fluorite calcium fluoride, uniaxially strained by -1% along [111]; TASK; hole effective mass m_h* harmonically averaged over directions 2.129 m_0
ordered Mg₀.₅Hg₀.₅Se [P1, triclinic]; GGA-PBEsol; volume per atom 27.5 Å³/atom
Na₂UF₆ [Immm, orthorhombic]; GGA-PBEsol (remark: doubtful); maximum spin magnetic moment on a single atom 1.646 μ_B
Nb3Ru4In [R-3m], -1.5% biaxial strain in the (0001) plane; r²SCAN+D3(BJ)-ATM; volume per atom 15.5 Å³/atom